## orthorhombic GaMg14Zr (Amm2)
DFT-r2SCAN results
electrons outside the atoms per formula unit: 0.89